crystal	system	theory	remark	Ea (relative to the adsorbed state) [eV]	ΔETS with reactants at infinite separation as reference [eV]
AlN(0001) surface with spectator H adatoms away from the reaction site	reaction H2(g) + C2H5* → H* + C2H6(g) (exchange with a surface group; the molecule's H atom bonds to the surface group's C atom, and the rest of the molecule stays on the surface) at a surface Al atom, H on three top atoms in four, a neighbouring Al bears H, 1.00 nm² cell	ωB97M-V//r2SCAN+rVV10	not checked against measurements; a higher saddle may lie on the way	1.10	0.69